DFT results

Compound	Symmetry	Method	Result	observed
La17YSc6O36	P1	HSE06	density 5.61 g/cm³; energy above competing phases 35 meV/atom	-
Hf4BN2	Cmcm	r2SCAN+rVV10	bulk modulus 223 GPa	-
KF	No. 225	r2SCAN+rVV10	energy of formation -3.0 eV per atom	formation enthalpy -567.3 kJ/mol (298 K)
Sr6HfO8	No. 225	r2SCAN0	energy of formation -3.2 eV per atom	-